## interstitial F at the Σ11 (113)[1-10] symmetric tilt grain boundary in L12 Al3Sc, most stable interstitial site, one solute atom per 1.11 nm²
DFT-r2SCAN results
remark: not checked against measurements
segregation energy from an interstitial site in bulk Al3Sc (negative if bound): -1.33 eV